DFT results

r2SCAN meta-GGA gives N_O in a-InGaZnO₄ (at an O site originally bonded to Ga at 1.89 Å, Zn at 2.07 Å, In at 2.13 Å, Zn at 2.15 Å) (remark: a learned potential made the glass; not checked against measurements, and a related check on crystals missed; the RPA puts such levels lower in energy; one site in one model) a (+1/-1) thermodynamic transition level below the conduction band edge of 0.49 eV.